Calculated properties

one Ir adatom at the A step of Re(0001), the step with a square microfacet by transition-state theory on RPBE with r²SCAN+rVV10's prefactor (remark: the same calculation in r2SCAN+rVV10 missed its lab check on barriers; the prefactor is assumed, and may be tenfold off) => rate per path of descending the step by exchange (25 °C) 0.040 s⁻¹, rate per path of descending the step by exchange (100 °C) 24 s⁻¹, rate per path of descending the step by exchange (250 °C) 35000 s⁻¹, rate per path of descending the step by exchange (400 °C) 2e+06 s⁻¹
Si2H6 adsorbed on Si-terminated tetragonal MoSi2(112) precovered with 2.4 (CH3)3CN per nm², 1.65 nm² cell by r²SCAN+rVV10//rev-vdW-DF2 (remark: the same calculation in rev-vdW-DF2 missed its lab check on clean surfaces) => adsorption energy (negative if bound) -0.33 eV
amorphous indium zinc oxide with an atomic In:Zn ratio of 1:1, In atom (with a share of the trapped electrons; neighbours O at 2.08, 2.12, 2.47 and 2.56 Å; nearest metal Zn at 2.54 Å; 1.86 Å from the defect) at an O vacancy holding one H (charge -1; as H on metal; the missing O was bonded to 1 In and 2 Zn; nearest metals Zn at 1.7 Å, In at 1.9 Å, Zn at 2.0 Å, Zn at 3.1 Å and Zn at 3.4 Å) by r²SCAN (remark: such values missed their lab check, which had only other elements; a learned potential made the glass; it may ionize in a larger cell; metals trap two of the electrons, and in HSE06 such forms are almost never as stable as charge +1) => quadrupole coupling C_Q of ¹¹⁵In -447 MHz, field-gradient asymmetry η 0.77
amorphous In-Ga-Zn oxide (In:Ga:Zn = 4:1:1), O atom (of a hydroxyl; neighbours Zn at 2.06 Å (which has 4 O), Zn at 2.15 Å (4 O), In at 2.25 Å (6 O); H at 0.973 Å; 0.97 Å from the defect) at interstitial H (charge +1; as a hydroxyl; nearest metals Zn at 2.4 Å, Zn at 2.5 Å, In at 2.6 Å, Ga at 2.6 Å and Ga at 2.8 Å) by r²SCAN (remark: such values missed their lab check; a learned potential made the glass) => quadrupole coupling C_Q of ¹⁷O -5.63 MHz, field-gradient asymmetry η 0.10
amorphous gallium zinc oxide with an atomic Ga:Zn ratio of 1:1, O atom (bonded to 3 Ga; to 2 Ga and 1 Zn without the defect; 3.12 Å from the defect) at interstitial H (charge -1; as H on metal; nearest metals Ga at 1.5 Å, Zn at 2.8 Å, Zn at 2.9 Å, Ga at 3.1 Å and Ga at 3.2 Å) by r²SCAN (remark: such values missed their lab check; a learned potential made the glass; usually not the lowest form at this charge) => quadrupole coupling C_Q of ¹⁷O -5.29 MHz, field-gradient asymmetry η 0.56
α-Ga$_{2}$O$_{3}$ (R-3c) doped with Sn on 3.12% of the Ga sites (1.3×10²¹ cm⁻³), periodically repeated neutral dopants, lattice constants fixed at the undoped r2SCAN values, no SOC by r²SCAN (remark: the same calculation in HSE06 missed its lab check) => calculated change in the band gap on doping (between the host-like band edges) -0.068 eV
β-Si$_{3}$N$_{4}$ (0001) slab with 6.0 surface NH$_{2}$ and 6.0 surface NH per square nanometer, etch step (*N)2(*NH)Si(NH2) + HI(g) → (*N)2(*NH)SiI + NH3(g) (HI replacing NH2), A = 1.50 nm² per surface cell by RPBE//r²SCAN+rVV10 (remark: not checked against measurements; a proton is already shared or passed in the adsorbed state) => adsorption energy before reaction (negative if bound) -0.78 eV
gaseous Si(OMe)3(Me-amd), name: (N,N'-dimethylacetamidinato)trimethoxysilane by r²SCAN-D4//ωB97X-D3(BJ) (remark: not checked against measurements; the ion is at best metastable; a dipole-bound anion wouldn't show in this basis) => adiabatic electron affinity -0.38 eV
c-indium(III) oxide, N$_{O}$–V$_{In}$, charge +1, spin 1/2, on the In site with 6 O at a mean 2.19 Å, about C1 symmetry, nucleus: In with 6 O at 2.12 to 2.30 Å, 3.04 Å from the atom with the most spin by HSE06 (remark: this charge is never the stable one) => quadrupole coupling eQVzz/h of ¹¹⁵In 189 MHz, field-gradient asymmetry η 0.51, net spin on the atom (in its Voronoi cell) 0.008 electrons, net s spin on the atom (in its PAW sphere) 0.004 electrons, net p spin on the atom (in its PAW sphere) 0.004 electrons, net d spin on the atom (in its PAW sphere) 0.002 electrons
elementary step IrF$_{6}$* + Si* → IrF$_{5}$* + SiF* on Ir(100) by harmonic transition-state theory on r²SCAN+rVV10//rev-vdW-DF2 (remark: the same calculation in rev-vdW-DF2 missed its lab check on barriers; the path may rise further; only an estimate, as no saddle converged) => log10 of the forward rate constant in s⁻¹ (200 °C, per site at unit coverages) 11.0, log10 of the forward rate constant in s⁻¹ (300 °C, per site at unit coverages) 11.2, log10 of the forward rate constant in s⁻¹ (400 °C, per site at unit coverages) 11.3, log10 of the backward rate constant in s⁻¹ (300 °C, per site at unit coverages) -18.3
In-Ga-Zn oxide (amorphous, 5:1:6 metal atomic ratio), O atom (bonded to 3 In and 1 Zn; 3.95 Å from the defect) at an O vacancy holding two H (charge +2; as one H on metal and a hydroxyl; the missing O was bonded to 4 Zn; nearest metals Zn at 1.9 Å, Zn at 1.9 Å, Zn at 2.0 Å, Zn at 2.0 Å and Ga at 3.6 Å) by r²SCAN (remark: such values missed their lab check; a learned potential made the glass) => quadrupole coupling C_Q of ¹⁷O 1.93 MHz, field-gradient asymmetry η 0.78
FE Hf$_{0.5}$Zr$_{0.5}$O$_{2}$(111) (Pca2_1) between (111)-oriented platinum plates with no voltage across them, 6 cation planes thick, ordered alloy, fcc Pt strained to fit the film, abrupt single-domain model, polarization counted from cubic fluorite, with Nb in place of all the outermost cations and 1/2 O added for each outermost cation at its top interface, polarized toward the top interface by r²SCAN+rVV10 (remark: not checked against measurements; an electrode reconstructed; the film became distorted at an interface) => out-of-plane polarization in the film's middle as a share of the bulk's 96 %